We ran r2SCAN meta-GGA on a Zn_Ga center (next to 1 As and 3 Sb) in trigonal AlGa2As2Sb (P3m1, No. 156) (12.5% Zn) and found that its lattice parameter along the a axis is 4.091 Å, its c is 10.20 Å, its mean dopant-site bond length (CN = 4) is 2.531 Å and its change in cell volume per atom is -0.660 %. When a Sb_Ge center (site 2 of 7) in monoclinic SiGe (Cm, No. 8) (1 in 21) is calculated with GGA-PBE, the lattice parameter along the a axis is 6.915 Å, the cell length b is 3.979 Å, the c is 22.88 Å, the mean dopant-site bond length (CN = 4) is 2.626 Å and the change in cell volume per atom is 1.222 %. When Nb2CN (R-3m) is calculated with GGA-PBEsol, the lattice parameter along the a axis is 3.128 Å and the c is 15.33 Å. We ran GGA-PBEsol on a film with its surfaces parallel to the (110) planes of intermetallic IrAl (about 11 Å thick) and found that its lattice parameter along the a axis is 2.989 Å, its cell length b is 4.228 Å, its average nearest-neighbor distance is 2.539 Å and its height difference Δz between the highest and lowest atoms is 8.713 Å.